* gas-phase ion-pair formation e⁻ + Cu(OtBu) → Cu⁻ + OtBu⁺ (rearranged) + e⁻: PBE0-D3(BJ)//ωB97X-D3(BJ) (remark: not checked against measurements) thermochemical threshold energy at 0 K 7.23 eV
* single gallium atom substituted into the copper lattice 5.4 Å beneath the (100) face: RPBE on rescaled rev-vdW-DF2 geometries (remark: the same calculation in rev-vdW-DF2 missed its lab check on pure metals) substitution energy (Ga taken from gaseous GaH3 minus 3/2 H2, Cu returned to solid Cu) -1.53 eV
* melt-quenched amorphous InGaZnO4 (quench rate 3 K/ps), O atom (bonded to 1 In, 1 Ga and 2 Zn; 3.32 Å from the defect) at an O vacancy holding one H (charge +1; as H on metal; the missing O was bonded to 1 In and 2 Ga; nearest metals Ga at 1.5 Å, Ga at 2.0 Å, In at 2.5 Å, In at 3.2 Å and Ga at 3.6 Å): r2SCAN (remark: not checked against measurements; a learned potential made the glass; includes a lasting rearrangement of the glass; without the cell's charged background, about 0.2 eV higher per unit of positive charge; with the core hole its sign may differ) initial-state O 1s binding-energy shift (relative to its element's mean in the defect-free film) 0.14 eV, initial-state O 1s binding-energy shift (relative to the same atom without the defect) 0.00 eV
* the reactant complex of the gas-phase reaction MoOF4 + Si(OH)(OSiH3)3 → MoO(OSi(OSiH3)3)F3 + HF, singlet; second reactant: a molecular model of a lone silanol; surface modeled: silica: ωB97X-D3(BJ) H-F distance (bond that the reaction forms) 2.56 Å, H-F Mayer bond order (bond that the reaction forms) 0.00
* isolated neutral He–N atom pair, pair energy minus the sum of the isolated-atom energies, lowest state found: scalar-relativistic PBE0 (remark: not checked against measurements) interaction energy (1.2 Å apart) 3.385 eV, interaction energy (1.3 Å apart) 3.185 eV, interaction energy (1.4 Å apart) 2.264 eV, interaction energy (1.5 Å apart) 1.597 eV, interaction energy (1.6 Å apart) 1.119 eV, interaction energy (1.8 Å apart) 0.537 eV
* MgO, carbon replacing magnesium, charge state -2, 2 unpaired electrons, off-site C resembling a vacancy-interstitial pair, free-carrier scattering neglected, defect concentration 1 × 10²⁰ cm⁻³: PBEsol (partly with r²SCAN force constants) + T-matrix and Boltzmann transport (remark: the same calculation in r2SCAN missed its lab check on dopants that give free carriers; the defect's scattering is probably a little low; leaves out scattering by the defect's spin or reorientation) mean phonon-defect scattering rate (2 THz) 75 ns⁻¹, mean phonon-defect scattering rate (3 THz) 330 ns⁻¹, mean phonon-defect scattering rate (4 THz) 250 ns⁻¹, mean phonon-defect scattering rate (6 THz) 290 ns⁻¹, mean phonon-defect scattering rate (8 THz) 230 ns⁻¹, mean phonon-defect scattering rate (12 THz) 270 ns⁻¹
* amorphous mixed oxide of indium, gallium and zinc in the atomic proportions 3:1:1, O atom (neighbours In at 2.18 Å (which has 5 O), In at 2.22 Å (5 O), In at 2.36 Å (6 O), In at 2.39 Å (5 O); 2.61 Å from the defect) at an O vacancy holding one H (charge +1; as H on metal; the missing O was bonded to 3 In and 1 Ga; nearest metals Ga at 2.0 Å, In at 2.3 Å, In at 2.4 Å, In at 2.5 Å and In at 2.9 Å): r2SCAN (remark: not checked against measurements; a learned potential made the glass; without the cell's charged background, about 0.2 eV higher per unit of positive charge; with the core hole its sign may differ) initial-state O 1s binding-energy shift (relative to its element's mean in the defect-free film) 0.10 eV, initial-state O 1s binding-energy shift (relative to the same atom without the defect) 0.39 eV
* tetragonal (P4mm) PbTiO3(001) sandwiched between short-circuited Pd(001) electrodes, 17 cation planes thick, ending in PbO, fcc Pd strained to fit the film, abrupt single-domain model, planes counted from the interface that the polarization points away from: r²SCAN+rVV10 (remark: not checked against measurements) density of states at the Fermi level in cation plane 7 0.00010 per eV per cation, density of states at the Fermi level in cation plane 8 1.5e-05 per eV per cation, density of states at the Fermi level in cation plane 9 7.9e-06 per eV per cation, density of states at the Fermi level in cation plane 10 2.9e-06 per eV per cation, density of states at the Fermi level in cation plane 11 6.7e-06 per eV per cation, density of states at the Fermi level in cation plane 12 5.4e-05 per eV per cation
* MeSH adsorbed on amorphous SiO2 with 2.1 OSiMe3 and 2.1 OH per nm², coverage 0.69 per nm², intact: r²SCAN+rVV10 (remark: distant slab atoms move, so it may depend on the cell's size; one small patch, and a learned potential made the glass; the surface is metastable, as it has a lower form) net Bader charge on the adsorbate 0.05 e, vacuum level shift on adsorption -0.14 eV
* the reaction AlH2* + CuI* → AlH2I* + Cu* on Al-terminated θ-CuAl2(001): rev-vdW-DF2 (remark: this method missed its lab check; the surface itself rearranges) activation barrier from the separately adsorbed reactants 0.49 eV
* threefold-coordinated Si atom bonded to two N and one O, close to the Si2N2O/Si(001) interface, 3.5 Å into the amorphous Si2N2O from interface 1, total charge 0, reaction: Si• + H2 → Si-H + H: LC-ωPBE (remark: one path at one site in one model; not checked against measurements) energy of the initial state relative to the neutral dangling bond alone and H2 in the gas 0.66 eV, energy of the transition state relative to the neutral dangling bond alone and H2 in the gas 0.91 eV, energy of the final state relative to the neutral dangling bond alone and H2 in the gas 0.73 eV, reaction energy from separated reactants to separated products 0.39 eV
* Br in place of one Si atom in the top plane of the Si-terminated MnP-type RhSi(011) surface, axes b < a < c: r²SCAN+rVV10 on rescaled rev-vdW-DF2 geometries (remark: the same calculation in rev-vdW-DF2 missed its lab check on pure metals) substitution energy (Br taken from gaseous HBr minus ½ H2, Si returned to solid Si) 0.30 eV